DFT results

compound, symmetry, method, ΔE_f [eV/atom]
Cs2VO3, Cmcm, r2SCAN+U, -2.23
double perovskite Ba2ZnWO6, -, r2SCANh, -2.70